First-principles data

WRhCu4 (space group F-43m, no. 216) by PET-OMAD-S (machine-learned potential) => isotropic aggregate V_P 5.304 km/s, transverse elastic wave velocity in the polycrystal 2.729 km/s, Debye temperature (elastic) 396.2 K
VAgSi2 (space group P4/mmm, no. 123) by r2SCAN meta-GGA => ρ_calc 6.063 g/cm^3, mean NN distance 2.617 Å, a 2.638 Å, cell length c 8.461 Å, average nearest-neighbor distance at the 12-coordinate Si site 2.764 Å